DFT results

Q: What does DFT-r2SCAN give for AlCr₈V₃ (No. 156)?
A: The field gradient Vzz (Al) is 0.17 ×10²¹ V/m², the field gradient's asymmetry (Al) is 0.00, the quadrupole coupling size (Al) is 0.605 MHz and the highest NQR line (Al) is 0.181 MHz.

Q: What does r2SCAN+rVV10 give for Ba2PdCuBi2 (P-6m2)?
A: The field gradient Vzz (Ba) is -3.10 ×10²¹ V/m², the field gradient's asymmetry (Ba) is 0.00, the quadrupole coupling size (Ba) is 17.7 MHz, the highest NQR line (Ba) is 8.85 MHz, the field gradient Vzz (Pd) is 4.72 ×10²¹ V/m² and the field gradient's asymmetry (Pd) is 0.00.

Q: What does r2SCAN+rVV10 give for Bi₅Ca₈At (No. 82)?
A: The field gradient Vzz (At) is 1.87 ×10²¹ V/m² and the field gradient's asymmetry (At) is 0.00.

Q: What does DFT-r2SCAN give for GaZn (No. 63)?
A: The field gradient Vzz (Zn) is 2.22 ×10²¹ V/m², the field gradient's asymmetry (Zn) is 1, the quadrupole coupling size (Zn) is 6.54 MHz, the highest NQR line (Zn) is 1.73 MHz, the field gradient Vzz (Ga) is 3.02 ×10²¹ V/m² and the field gradient's asymmetry (Ga) is 0.70.

Q: What does r2SCAN+rVV10 give for CH₈BLiN₂O (No. 15)?
A: The field gradient Vzz (B) is -0.31 ×10²¹ V/m², the field gradient's asymmetry (B) is 0.81, the quadrupole coupling size (B) is 0.300 MHz, the highest NQR line (B) is 0.165 MHz, the field gradient Vzz (C) is 2.91 ×10²¹ V/m² and the field gradient's asymmetry (C) is 0.01.

Q: What does DFT-r2SCAN give for Zn₂Ru₂YC (No. 123)?
A: The field gradient Vzz (Zn) is -4.60 ×10²¹ V/m², the field gradient's asymmetry (Zn) is 0.00, the quadrupole coupling size (Zn) is 13.6 MHz, the highest NQR line (Zn) is 4.08 MHz, the field gradient Vzz (C) is 3.40 ×10²¹ V/m² and the field gradient's asymmetry (C) is 0.00.

Q: What does DFT-r2SCAN give for GaIn₂Ba₈ (No. 12)?
A: The field gradient Vzz (In) is -8.04 ×10²¹ V/m², the field gradient's asymmetry (In) is 0.61, the quadrupole coupling size (In) is 150 MHz, the highest NQR line (In) is 24.2 MHz, the field gradient Vzz (Ga) is 2.45 ×10²¹ V/m² and the field gradient's asymmetry (Ga) is 0.05.

Task: estimate the r2SCAN+U result for olivine-type CoLiPO₄.
Answer: field gradient Vzz (Li) -0.082 ×10²¹ V/m², field gradient's asymmetry (Li) 0.36, quadrupole coupling size (Li) 0.079 MHz, highest NQR line (Li) 0.040 MHz, field gradient Vzz (Co) 10.2 ×10²¹ V/m² and field gradient's asymmetry (Co) 0.47

Q: What does DFT-r2SCAN give for ZrNiAl3 (Pnma)?
A: The field gradient Vzz (Zr) is 3.86 ×10²¹ V/m², the field gradient's asymmetry (Zr) is 0.29, the quadrupole coupling size (Zr) is 16.4 MHz, the highest NQR line (Zr) is 4.86 MHz, the field gradient Vzz (Ni) is 2.79 ×10²¹ V/m² and the field gradient's asymmetry (Ni) is 0.20.

Q: What does DFT-r2SCAN give for AuRuY₄ (No. 15)?
A: The field gradient Vzz (Ru) is 15.1 ×10²¹ V/m², the field gradient's asymmetry (Ru) is 0.51, the quadrupole coupling size (Ru) is 168 MHz and the highest NQR line (Ru) is 48.3 MHz.

Q: What does r2SCAN+U give for Cr2WF8 (P-1)?
A: The field gradient Vzz (Cr) is -7.22 ×10²¹ V/m², the field gradient's asymmetry (Cr) is 0.83, the quadrupole coupling size (Cr) is 26.2 MHz, the highest NQR line (Cr) is 14.5 MHz, the field gradient Vzz (W) is 24.3 ×10²¹ V/m² and the field gradient's asymmetry (W) is 0.15.

Q: What does DFT-r2SCAN give for Ga₂IrZr₂ (No. 128)?
A: The field gradient Vzz (Zr) is -7.46 ×10²¹ V/m², the field gradient's asymmetry (Zr) is 0.30, the quadrupole coupling size (Zr) is 31.8 MHz, the highest NQR line (Zr) is 9.36 MHz, the field gradient Vzz (Ga) is 1.96 ×10²¹ V/m² and the field gradient's asymmetry (Ga) is 0.41.

Task: estimate the DFT-r2SCAN result for RuZr₂B₆ (No. 55).
Answer: field gradient Vzz (Ru) -2.86 ×10²¹ V/m², field gradient's asymmetry (Ru) 0.09, quadrupole coupling size (Ru) 31.8 MHz and highest NQR line (Ru) 9.53 MHz

Task: estimate the DFT-r2SCAN result for GaIr₂Ni₅ (No. 69).
Answer: field gradient Vzz (Ga) -3.14 ×10²¹ V/m², field gradient's asymmetry (Ga) 0.72, quadrupole coupling size (Ga) 13.0 MHz and highest NQR line (Ga) 7.03 MHz

Q: What does r2SCAN+U give for SrSnVF6 (P-31c)?
A: The field gradient Vzz (V) is 0.68 ×10²¹ V/m², the field gradient's asymmetry (V) is 0.00, the quadrupole coupling size (V) is 0.855 MHz, the highest NQR line (V) is 0.183 MHz, the field gradient Vzz (F) is 5.13 ×10²¹ V/m² and the field gradient's asymmetry (F) is 0.56.

Task: estimate the DFT-r2SCAN result for Ag₄Mg₃La (No. 166).
Answer: field gradient Vzz (La) -2.65 ×10²¹ V/m², field gradient's asymmetry (La) 0.00, quadrupole coupling size (La) 13.2 MHz and highest NQR line (La) 2.83 MHz